Computed values

When the reaction Al(CH3)3* → Al(CH3)2* + CH3* on Al/Ni-terminated NiAl(110) precovered with 0.6 iPr-amd per nm² (1.64 nm² cell, iPr-amd: N,N'-diisopropylacetamidinate) is calculated with r2SCAN+rVV10//rev-vdW-DF2 (remark: the same calculation in rev-vdW-DF2 missed its lab check on clean surfaces' barriers), the barrier height from the adsorbed reactant to the transition state is 0.07 eV and the transition-state energy referenced to the vapour-phase reactant is -1.04 eV. We ran r2SCAN+rVV10//rev-vdW-DF2 on surface decomposition of CH$_{2}$OH* to HCHO* + H* on the Si termination of TiSi$_{2}$(111) in the C54 phase (remark: the same calculation in rev-vdW-DF2 missed its lab check) and found that its barrier height from the adsorbed reactant to the transition state is 0.80 eV. We ran optB88-vdW//rev-vdW-DF2 on the reaction C2* → 2 C* on Ni/Si-terminated NiSi(010) (axes b < a < c) (remark: the same calculation in rev-vdW-DF2 missed its lab check; the surface itself rearranges) and found that its barrier height from the adsorbed reactant to the transition state is 1.41 eV. We ran r2SCAN+rVV10//rev-vdW-DF2 on the reaction CH2NH2* → CHNH2* + H* on Si-terminated ZrSi2(021) (axes c < a < b) (remark: the same calculation in rev-vdW-DF2 missed its lab check) and found that its barrier height from the adsorbed reactant to the transition state is 1.34 eV. When the decomposition of adsorbed Si$_{3}$H$_{8}$ to adsorbed SiH$_{3}$SiH$_{2}$SiH$_{2}$ and adsorbed H on silicon-terminated CoSi$_{2}$(111) with 16.1 preadsorbed silicon atoms per square nanometer (in-plane cell area 1.12 nm²) is calculated with optB88-vdW//rev-vdW-DF2 (remark: the same calculation in rev-vdW-DF2 missed its lab check on clean surfaces' barriers), the barrier height from the adsorbed reactant to the transition state is 0.65 eV, the activation barrier for the back reaction starting from separately adsorbed products is 1.57 eV and the transition-state energy referenced to the vapour-phase reactant is 0.07 eV. We ran rev-vdW-DF2 on CCHCHC(C)CCHO* → CCHCHC(C)C* + HCO* on Ru(0001) (remark: this method missed its lab check) and found that its barrier height from the adsorbed reactant to the transition state is 0.78 eV. When the reaction SiI3N(C(CH3)(NCH3))(CH3)* → Me-amd* + SiI3* on Si-terminated MnP-type RhSi(011) (axes b < a < c) (Me-amd: N,N'-dimethylacetamidinate) is calculated with rev-vdW-DF2 (remark: this method missed its lab check; a lower, chelated state may have been missed; only an estimate, as no saddle converged; a reactant or product has no intact minimum; further bonds break past the saddle), the barrier height from the adsorbed reactant to the transition state is 0.55 eV. When MoO$_{2}$Cl$_{2}$(ads) → MoOCl$_{2}$(ads) + O(ads) on Mo(110) at an O precoverage of 6.2 nm⁻² (in-plane cell area 1.12 nm²) is calculated with rev-vdW-DF2 (remark: this method missed its lab check on clean surfaces' barriers; the layer rearranges into a higher form than its reference, and a lower one may exist; an adsorbed state may be short-lived; it may split as it lands), the barrier height from the adsorbed reactant to the transition state is 0.64 eV. We ran rev-vdW-DF2 on the reaction Me-amd* → CH3NC(CH2)NCH3* + H* on Si-terminated IrSi(011) (axes b < a < c) (Me-amd: N,N'-dimethylacetamidinate) (remark: this method missed its lab check) and found that its barrier height from the adsorbed reactant to the transition state is 1.20 eV. When CH$_{3}$CHC* dissociation to CH$_{2}$CHC* + H* on the (110) face of the γ phase of TiAl, Al-terminated is calculated with rev-vdW-DF2 (remark: this method missed its lab check), the barrier height from the adsorbed reactant to the transition state is 1.16 eV. We ran RPBE//rev-vdW-DF2 on dissociation of adsorbed MoOBr$_{2}$ into MoBr$_{2}$* and O* on Si-terminated Mo$_{3}$Si(110) and found that its barrier height from the adsorbed reactant to the transition state is 0.43 eV. We ran RPBE//rev-vdW-DF2 on the reaction Al(CH3CH(CH2)CH3)Cl2* → Al(CH3CH(CH2)CH3)Cl* + Cl* on Al/Ir-terminated IrAl(110) (remark: the saddle has no imaginary mode on a rigid slab) and found that its barrier height from the adsorbed reactant to the transition state is 0.26 eV and its transition-state energy referenced to the vapour-phase reactant is -0.51 eV. We ran RPBE//rev-vdW-DF2 on dissociation of adsorbed Al(CH$_{3}$)$_{3}$I into Al(CH$_{3}$)$_{3}$* and I* on Al-terminated Al$_{3}$Ta(110) (remark: only an estimate, as no saddle converged) and found that its barrier height from the adsorbed reactant to the transition state is 0.16 eV. When the reaction SiHOC(CH3)(CHC(CH3)(O))* → acac* + SiH* on Rh(111) (acac: acetylacetonate) is calculated with optB88-vdW//rev-vdW-DF2 (remark: the same calculation in rev-vdW-DF2 missed its lab check; the saddle has no imaginary mode on a rigid slab), the barrier height from the adsorbed reactant to the transition state is 0.75 eV. When the elementary step SiI$_{2}$OH* + * → SiIOH* + I* on tetragonal MoSi$_{2}$(112) with Si termination is calculated with rev-vdW-DF2 (remark: this method missed its lab check), the barrier height from the adsorbed reactant to the transition state is 0.14 eV. We ran r2SCAN+rVV10//rev-vdW-DF2 on the reaction Cu(hfac)(vtms)* → Cu(vtms)* + hfac* on Al-terminated θ-CuAl2(001) precovered with 21.9 Cu per nm² (1.83 nm² cell, hfac: hexafluoroacetylacetonate, vtms: vinyltrimethylsilane, SiC5H12) (remark: the same calculation in rev-vdW-DF2 missed its lab check on clean surfaces' barriers; the surface itself rearranges; the layer rearranges into a lower form than its reference; it may split as it lands; the saddle has no imaginary mode on a rigid slab; counts from the reactant's rearranged layer; the layer is metastable) and found that its barrier height from the adsorbed reactant to the transition state is 0.16 eV. When the elementary step *Al(N(CH$_{3}$)$_{3}$) → *Al + *N(CH$_{3}$)$_{3}$ over Ir(111) is calculated with RPBE//rev-vdW-DF2, the barrier height from the adsorbed reactant to the transition state is 1.39 eV. When the dissociation of adsorbed CNH$_{2}$ into adsorbed CNH and H on Mo/N-terminated β-Mo$_{2}$N(001) is calculated with rev-vdW-DF2 (remark: this method missed its lab check), the barrier height from the adsorbed reactant to the transition state is 1.33 eV. We ran RPBE//rev-vdW-DF2 on Si$_{2}$(a) → 2 Si(a), CoAl(110), Al/Co termination and found that its barrier height from the adsorbed reactant to the transition state is 0.48 eV. When CHCHCCHC* → CHCCHC* + CH* on Ni(111) is calculated with rev-vdW-DF2 (remark: this method missed its lab check; the barrier may be too low, as DFT didn't follow the whole path), the barrier height from the adsorbed reactant to the transition state is 1.20 eV. We ran r2SCAN+rVV10//rev-vdW-DF2 on Co(CO)$_{2}$(NO)* → Co(CO)(NO)* + CO* on Co(0001) (remark: the same calculation in rev-vdW-DF2 missed its lab check) and found that its barrier height from the adsorbed reactant to the transition state is 0.37 eV. When the dissociation of adsorbed cyclo[CH(SiH$_{2}$)CHCHCHCH] into adsorbed Cp and SiH$_{2}$ on the Si-terminated TiSi(210) surface (lattice parameters b < c < a) is calculated with rev-vdW-DF2 (remark: this method missed its lab check; the saddle is mainly another motion than the bond's breaking), the barrier height from the adsorbed reactant to the transition state is 0.49 eV. We ran r2SCAN+rVV10//rev-vdW-DF2 on Al(C$_{2}$H$_{5}$)$_{2}$Br(a) → Al(C$_{2}$H$_{5}$)Br(a) + C$_{2}$H$_{5}$(a), Al$_{3}$Sc(111), Al/Sc termination (remark: the same calculation in rev-vdW-DF2 missed its lab check) and found that its barrier height from the adsorbed reactant to the transition state is 0.47 eV and its transition-state energy referenced to the vapour-phase reactant is -1.31 eV. We ran optB88-vdW//rev-vdW-DF2 on the reaction SiF2I* → SiFI* + F* on Si-terminated tetragonal WSi2(112) (remark: the same calculation in rev-vdW-DF2 missed its lab check) and found that its barrier height from the adsorbed reactant to the transition state is 0.44 eV. We ran rev-vdW-DF2 on the dissociation of adsorbed SiH$_{3}$SiH into adsorbed SiH$_{3}$ and adsorbed SiH on the Ru/Si-terminated (110) surface of CsCl-type RuSi (remark: this method missed its lab check; a bond is so stretched that an adsorbate may be little more than its pieces) and found that its barrier height from the adsorbed reactant to the transition state is 0.66 eV. We ran RPBE//rev-vdW-DF2 on the reaction CNH* → NH* + C* on Sc/Si-terminated ScSi(010) (axes c < a < b) (remark: the program warned about an electronic state) and found that its barrier height from the adsorbed reactant to the transition state is 1.16 eV. We ran RPBE//rev-vdW-DF2 on CH$_{2}$CCH(a) → CH$_{2}$C(a) + CH(a), RhAl(110), Al/Rh termination and found that its barrier height from the adsorbed reactant to the transition state is 1.81 eV. We ran rev-vdW-DF2 on the reaction TaH2(Cp)* → TaH(Cp)* + H* on Si-terminated TaSi2(10-12) (remark: this method missed its lab check; the surface itself rearranges) and found that its barrier height from the adsorbed reactant to the transition state is 0.26 eV. We ran RPBE//rev-vdW-DF2 on NH$_{3}$* → NH$_{2}$* + H* on N/Ti-terminated TiN(100) and found that its barrier height from the adsorbed reactant to the transition state is 1.10 eV and its transition-state energy referenced to the vapour-phase reactant is 0.73 eV. We ran optB88-vdW//rev-vdW-DF2 on the reaction SiN(C(CH3)(NCH(CH3)2))(CH(CH3)2)* → iPr-amd* + Si* on Si-terminated NiSi2(111) (iPr-amd: N,N'-diisopropylacetamidinate) (remark: the same calculation in rev-vdW-DF2 missed its lab check) and found that its barrier height from the adsorbed reactant to the transition state is 0.83 eV. We ran rev-vdW-DF2 on the reaction Hf(N(CH3)2)N* → HfN* + N(CH3)2* on Hf/N-terminated HfN(100) (remark: this method missed its lab check; the program warned about an electronic state) and found that its barrier height from the adsorbed reactant to the transition state is 0.94 eV. When the elementary step RuCl2(CO)2* + * → RuCl2(CO)* + CO* on Al-terminated RuAl(100) is calculated with RPBE//rev-vdW-DF2, the barrier height from the adsorbed reactant to the transition state is 1.17 eV.